| compound | symmetry | system | functional | c-axis resistivity–mean free path product [10⁻¹⁶ Ω m²] |
|---|---|---|---|---|
| Mg2B | R-3m, #166 | - | GGA-PBEsol | 15.82 |
| BaMg2Ge2 | I4/mmm, #139 | using the BaMg2Au2 cell parameters | GGA-PBEsol | 12.57 |